optB88-vdW//r2SCAN+rVV10 run on amorphous HfO2 with 6.7 OH per nm², (cyclopentadienyl)tris(dimethylamido)hafnium adsorbed on a full inhibitor layer of benzotriazole (bound by benzotriazole + OH* → C6H4N3* + H2O; 4.2 per nm²), 1.19 nm² cell (remark: not checked against measurements; one patch of a glass that a learned potential made) finished: adsorption energy for molecular (undissociated) adsorption, negative if favourable = -1.19 eV
HSE06-D3(BJ)//r2SCAN+rVV10 run on α-cristobalite SiO2(101) slab terminated with chlorine at 4.9 atoms/nm², bis(cyclopentadienyl)ruthenium adsorbed, 1.63 nm² periodic slab model (remark: not checked against measurements) finished: adsorption energy for molecular (undissociated) adsorption, negative if favourable = -0.55 eV
RPBE//r2SCAN+rVV10 run on bare TiN(100), H2 adsorbed on a full inhibitor layer of HCOOH (bound by HCOOH → CHO2* + ½ H2; 5.6 per nm²), 1.78 nm² cell (remark: r2SCAN+rVV10 missed its lab check on layers' densities and losses) finished: adsorption energy for molecular (undissociated) adsorption, negative if favourable = 0.00 eV
optB88-vdW//r2SCAN+rVV10 run on clean Ru(0001), (cyclopentadienyl)tris(dimethylamido)hafnium adsorbed on a full inhibitor layer of butyl(dimethylamino)dimethylsilane (bound by SiMe2(nBu)(NMe2) → SiC8H20N* + ½ H2; 1.9 per nm²), 1.57 nm² periodic slab model (remark: not checked against measurements) finished: adsorption energy for molecular (undissociated) adsorption, negative if favourable = -1.03 eV
rev-vdW-DF2//r2SCAN+rVV10 run on clean W(110), tetrakis(dimethylamido)hafnium adsorbed on a full inhibitor layer of 1-hexene (bound by BuCHCH2 → C6H11* + ½ H2; 3.4 per nm²), less one molecule per cell,, 1.48 nm² periodic slab model (remark: not checked against measurements) finished: adsorption energy for molecular (undissociated) adsorption, negative if favourable = -0.79 eV